DFT results

- orthorhombic CoRu [Cmcm]: optB86b-vdW (remark: doubtful: it includes the strain energy of another functional's geometry) enthalpy of formation 0.13 eV/atom
- Cr3Si-type Mo3Al: LDA enthalpy of formation -0.25 eV/atom
- tetragonal NaZn2Ga2 [I4/mmm]: PBEsol (remark: doubtful: it includes the strain energy of another functional's geometry) enthalpy of formation 0.01 eV/atom
- orthorhombic ordered HgSe0.5Te0.5 [Pmc2_1]: r²SCAN+rVV10 (remark: doubtful: it includes the strain energy of another functional's geometry) enthalpy of formation -0.17 eV/atom
- monoclinic Bi2TaSbO8 [Cm]: PBEsol enthalpy of formation -1.88 eV/atom
- L12 LaPb3 [Pm-3m]: rev-vdW-DF2 enthalpy of formation -0.44 eV/atom; vs experiment: formation enthalpy = -49.18 kcal/mol (AuCu3 type, 298 K, DTA)
- InTe [P-6m2], sheet, 1 layer: PBE+D3(BJ) enthalpy of formation -0.19 eV/atom
- Cd2SSe [P3m1]: PBEsol+D3(BJ) (remark: doubtful: it includes the strain energy of another functional's geometry) enthalpy of formation -0.53 eV/atom